Q: What does DD-PBE0 on HSE06 geometries give for the vacancy–hafnium complex (VIn–HfIn) in ZnGaInO4 [P2/m] (Ga and Zn ordered in rows, charge -1, spin 1/2, on the In site with 6 O at a mean 2.19 Å and the In site with 6 O at a mean 2.19 Å, about C1 symmetry, nucleus: In with 6 O at 2.13 to 2.21 Å, 5.06 Å from the atom with the most spin) (remark: the isotropic part lacks core polarization)?
A: The A_iso(¹¹⁵In) is -5.89 MHz and the anisotropic ¹¹⁵In hyperfine interaction constant b (A∥ = a + 2b) is 0.27 MHz.

Task: estimate the transition-state theory on r²SCAN+rVV10 result for the etch step (*O)2SiF2 + CF3(g) → (*O)SiF2(CF3) + *O• (CF3• breaking the Si-O back bond, from the Si side) on amorphous SiO2 surface with 4.1 fluorine atoms per square nanometer (1.45 nm² cell, site where one silicon atom initially has bonds of 1.56 and 1.58 Å to fluorine and 1.60 and 1.61 Å to oxygen and loses the 1.61 Å bond) (remark: this method missed its lab check on barriers; a lower path may exist; one patch of a glass that a learned potential made; one site of one small amorphous model; semilocal DFT tends to lower or remove radicals' barriers; the surface is metastable, as it has a lower form).
Answer: log10 reaction rate (s⁻¹ per free site, from gas, 1 Torr, 25 °C) -41.5, log10 reaction rate (s⁻¹ per free site, from gas, 1 Torr, 250 °C) -23.0, log10 reaction rate (s⁻¹ per free site, from gas, 1 Torr, 600 °C) -12.9, log10 k (k in s⁻¹, reaction from the adsorbed state, 25 °C) -33.2 and log10 k (k in s⁻¹, reaction from the adsorbed state, 250 °C) -13.8